Zr2GeSiO8 in P2/m was studied in CHGNet 0.3.0 (machine-learned potential), where its volume equals 11.0 Å³/atom.
orthorhombic MgSiN2 in Pna21 was studied in PET-MAD-S 1.6 (machine-learned potential), where its volume equals 10.6 Å³/atom.